Within rev-vdW-DF2, WMoSeTe3 (P3m1) (+0.5% biaxial strain in the (0001) plane) is found to have a hole mass (harmonic mean over directions) of 1.416 m_e, an energy relative to the unstrained cell of 0.565 meV/atom and a mean in-plane stress, positive in tension of 0.814 GPa.
Pb3HgS4 (P3m1) was studied in HSE06@PBE, where its theoretical smallest direct gap equals 1.748 eV.
rock-salt PbTe (Fm-3m) was studied in GGA-PBEsol, where its lattice constant a equals 6.444 Å, its density equals 8.311 g/cm³, its mean distance to the nearest neighbour equals 3.222 Å and its shortest distance from Pb to another atom equals 3.222 Å. When it is measured, a = 6.45 Å (286 K) and the density is 8.16 g/cm³ (300 K).
Within GGA-PBE, CoAg2Al3 (P3m1) (under uniaxial strain of -1% in the [1-100] direction) is found to have a mean transverse strain of 0.384 %.
Within GGA-PBEsol, HfSiO4 (hafnium silicate) (P-6m2) ((10-10) biaxial strain, ε = +2%) is found to have a static dielectric constant of 3.9. In the lab, unstrained HfSiO4 (amorphous) shows a static permittivity of 15.
Zr2TiN3 (C2/m) was studied in GGA-PBE, where its density of states within about 0.4 eV of the Fermi level equals 0.377 states/eV per atom.
Ba2STe (R-3m) (+1.5% biaxial strain in (0001), no Poisson relaxation) was studied in r²SCAN, where its mean distance to the nearest neighbour equals 3.354 Å, its shortest distance from S to its first shell of neighbours equals 3.303 Å and its longest distance from S to its first shell of neighbours equals 3.303 Å.
Within GGA-PBE, ScNi5 (P6/mmm) (+2.4% biaxial strain in (10-10), no Poisson relaxation) is found to have a density of states within about 0.2 eV of the Fermi level of 1.029 states/eV per atom, a spin polarisation near the Fermi level of -37.71 %, a largest spin moment on one atom of 0.395 μB, an energy relative to the unstrained cell of 15.79 meV/atom and a mean in-plane stress, positive in tension of 7.956 GPa.